First-principles data

With GFN1-xTB (tight binding), we obtain for HfTi3O8 [Cm] (+2% biaxial strain in the (100) plane, other dimensions held) a calculated direct gap Eg,dir of 1.804 eV.
Calculations on lead zirconate titanate 50/50 (Pb2ZrTiO6) [I4mm] with DFT (r2SCAN) yield a calculated direct gap Eg,dir of 2.981 eV.
With PBE+rVV10L, we obtain for ScAlO3 [R32] a calculated direct gap Eg,dir of 4.450 eV.
Calculations on NbTaO5 [Cmcm] (at 4 GPa) with rSCAN yield a calculated direct gap Eg,dir of 2.018 eV.